crystal, system, method, remark, surface-normal component of the infrared intensity per cell [km/mol]
(101)-oriented alpha-cristobalite SiO2 with 4.9 Q3 Si-OH surface sites per nm², "band of the O-H stretch of weakly hydrogen-bonded OH bonded to Si (the higher in wavenumber of 2 such; 2 modes per cell) at the reacting site before the step O-H* + Hf(MeCp)2Me(OMe) → O-Hf(MeCp)Me(OMe)* + MeCpH, slab model with a cell area of 1.6 nm²", rev-vdW-DF2, not checked against measurements, 6.0